Calculated properties

When Ca₄AgGeN₂ (Amm2) is calculated with GGA-PBEsol, the computed band gap is 0.00 eV.
When Li2PbF6 (R3) is calculated with WC, the computed band gap is 3.41 eV.
When In₂GaP₃ (Immm) is calculated with HSE, the computed band gap is 0.00 eV.
When diyttrium carbide electride (R-3m) ([11-20], [0001] shear strain component = +3.38%) is calculated with WC, the computed band gap is 0.00 eV. In the lab, unstrained Y2C (R-3m) shows a band gap of 0 eV (metallic, no gap).
We ran M06-SX on Cd6S5Te (R3) (at 4.5 GPa) and found that its computed band gap is 2.14 eV.
When Fe5CoRh2 (I4/mmm) (-2.25% biaxial strain in the (001) plane, other dimensions held) is calculated with HSE, the computed band gap is 0.00 eV.
When Mg₂PdO₄ (Cmmm) is calculated with RS-DDH, the computed band gap is 3.93 eV.
When RuTi2O6 (P312) (+1.5% biaxial strain in the (0001) plane) is calculated with HSE03, the computed band gap is 0.00 eV.
When ordered Hf₀.₅Ti₀.₅SnS₄ (C2/m) ((001)-plane biaxial strain: +1.2%) is calculated with r2SCANh, the computed band gap is 0.95 eV.
We ran HSE on PtPdV₆Si₄ (Pm) (-1% uniaxial strain parallel to [010]) and found that its computed band gap is 0.00 eV.
We ran LAK on PtSi₂O₄ (P2₁/c) (-3% axial strain along [100] at fixed cross-section) and found that its computed band gap is 1.37 eV.
We ran GGA-PBEsol on AuAlTi₂O₆ (P4/mmm) (under 3 GPa) and found that its computed band gap is 0.00 eV.
We ran OFR2 on Mg₃InN₃ (P6₃/mmc) and found that its computed band gap is 0.16 eV.
When CaCu2O3 (Pmmn) is calculated with r2SCAN+D3(BJ)-ATM, the computed band gap is 0.00 eV.
We ran LDA on BiInTe₃ (R3m) (in the BiAsTe₃ lattice) and found that its computed band gap is 0.00 eV.
When TiCo₂Sn (P4/mmm) is calculated with r²SCAN, the computed band gap is 0.00 eV.